Calculated properties

Compound	Space group	Functional	Result
ScAuGa	Pnma	r²SCAN	mean Bader charge (Sc) 1.64 e; mean Bader charge (Au) -1.65 e; mean Bader charge (Ga) 0.01 e
V4Al3	I4/mmm	r²SCAN	mean Bader charge (V) 0.03 e; mean Bader charge (Al) -0.04 e
Fe2AuAl	I4/mmm	r²SCAN	mean Bader charge (Fe) 0.17 e; mean Bader charge (Au) -1.94 e; mean Bader charge (Al) 1.61 e
CsGd₂Ag₃Se₅	Cmcm	r2SCAN+rVV10	mean Bader charge (Cs) 0.79 e; mean Bader charge (Ag) 0.25 e; mean Bader charge (Gd) 1.85 e; mean Bader charge (Se) -1.05 e